With harmonic transition-state theory on RPBE//rev-vdW-DF2, we obtain for the surface step NO(ads) → N(ads) + O(ads) on C54-phase TiSi2(111) with Si termination a log10 of the forward rate coefficient in s⁻¹ at 200 °C of 12.6, a log10 of the forward rate coefficient in s⁻¹ at 300 °C of 12.7, a log10 of the forward rate coefficient in s⁻¹ at 400 °C of 12.8 and a log10 of the reverse reaction rate per site in s⁻¹ at unit coverages and 300 °C of -14.2.

With harmonic transition-state theory on rev-vdW-DF2, we obtain for the reaction CH2C* → CH2* + C* on Mo/Si-terminated tetragonal MoSi2(110) (remark: this method missed its lab check on barriers) a log10 of the forward rate coefficient in s⁻¹ at 200 °C of -6.2, a log10 of the forward rate coefficient in s⁻¹ at 300 °C of -2.9, a log10 of the forward rate coefficient in s⁻¹ at 400 °C of -0.5 and a log10 of the reverse reaction rate per site in s⁻¹ at unit coverages and 300 °C of 0.5.

With harmonic transition-state theory on optB88-vdW//rev-vdW-DF2, we obtain for the reaction SiH2N(CH3)2* → N(CH3)2* + SiH2* on Si-terminated PtSi(011) (axes b < a < c) (remark: the same calculation in rev-vdW-DF2 missed its lab check on barriers) a log10 of the forward rate coefficient in s⁻¹ at 200 °C of 7.9, a log10 of the forward rate coefficient in s⁻¹ at 300 °C of 8.9, a log10 of the forward rate coefficient in s⁻¹ at 400 °C of 9.6 and a log10 of the reverse reaction rate per site in s⁻¹ at unit coverages and 300 °C of 8.1.

With harmonic transition-state theory on r2SCAN+rVV10//rev-vdW-DF2, we obtain for the reaction chain-C6* → CCCC* + C2* on Al/Ir-terminated IrAl(110) (chain-C6: a chain of bare carbon atoms) (remark: the same calculation in rev-vdW-DF2 missed its lab check on barriers) a log10 of the forward rate coefficient in s⁻¹ at 200 °C of 0.6, a log10 of the forward rate coefficient in s⁻¹ at 300 °C of 2.6, a log10 of the forward rate coefficient in s⁻¹ at 400 °C of 4.1 and a log10 of the reverse reaction rate per site in s⁻¹ at unit coverages and 300 °C of -1.8.

Calculations on the reaction Mo(CH3NCH2)(N(CH3)2)* → Mo(N(CH3)2)* + CH3NCH2* on Mo/N-terminated β-Mo2N(001) with harmonic transition-state theory on optB88-vdW//rev-vdW-DF2 (remark: the same calculation in rev-vdW-DF2 missed its lab check on barriers; the saddle has no imaginary mode on a rigid slab) yield a log10 of the forward rate coefficient in s⁻¹ at 200 °C of -0.3, a log10 of the forward rate coefficient in s⁻¹ at 300 °C of 2.1, a log10 of the forward rate coefficient in s⁻¹ at 400 °C of 3.8 and a log10 of the reverse reaction rate per site in s⁻¹ at unit coverages and 300 °C of 7.0.

With harmonic transition-state theory on rev-vdW-DF2, we obtain for H atom transfer from adsorbed SiHCl2 to the Si-terminated NiSi2(111) surface, leaving SiCl2* (remark: this method missed its lab check on barriers) a log10 of the forward rate coefficient in s⁻¹ at 200 °C of 3.8, a log10 of the forward rate coefficient in s⁻¹ at 300 °C of 5.4, a log10 of the forward rate coefficient in s⁻¹ at 400 °C of 6.4 and a log10 of the reverse reaction rate per site in s⁻¹ at unit coverages and 300 °C of 6.8.

With harmonic transition-state theory on r2SCAN+rVV10//rev-vdW-DF2, we obtain for dissociation of H from adsorbed AlH3(N(CH3)3), leaving AlH2(N(CH3)3)* with H* also adsorbed, at Ru(0001) (remark: the same calculation in rev-vdW-DF2 missed its lab check on barriers; it probably has a faster way to split) a log10 of the forward rate coefficient in s⁻¹ at 200 °C of 12.9, a log10 of the forward rate coefficient in s⁻¹ at 300 °C of 13.0, a log10 of the forward rate coefficient in s⁻¹ at 400 °C of 13.1, a log10 of the reverse reaction rate per site in s⁻¹ at unit coverages and 300 °C of 12.8 and a log10 of the reactive uptake coefficient per gas-surface collision at T = 300 °C of 0.0.

Calculations on the reaction Al(CH3)3* → Al(CH3)2* + CH3* on Al/Ni-terminated NiAl(110) precovered with 8.5 CO per nm² (A = 0.94 nm²) with harmonic transition-state theory on RPBE//rev-vdW-DF2 (remark: it may split as it lands; the barrier may be far too high, as the top wasn't joined to the reactant; no saddle, as the path falls straight to the products; the reactant is unbound in this method, so this means little) yield a log10 of the forward rate coefficient in s⁻¹ at 200 °C of -4.5, a log10 of the forward rate coefficient in s⁻¹ at 300 °C of -1.9 and a log10 of the forward rate coefficient in s⁻¹ at 400 °C of -0.2.